Computed values

crystalline Hf3AlC4 gate on a-Al2O3, with 4.5 O/nm² at the interface by DFT-r2SCAN (remark: a learned potential made the glass; this method failed its lab check) => WF_eff 3.501 eV
LaNi3 on GaSb(001) by r²SCAN with HSE06 band edges (remark: this method failed its lab check) => Schottky barrier to the conduction band -0.07 eV, Schottky barrier to the valence band 0.60 eV
Ta3Sn on top of aluminum nitride (000-1) by DFT-r2SCAN => interface energy per unit area 2.19 J m-2
crystalline Hf3MoC4 gate on a-Al2O3 by DFT-r2SCAN (remark: a learned potential made the glass) => work function of the separated electrode 3.466 eV, ideal work of separation with unrelaxed surfaces 1.510 J m-2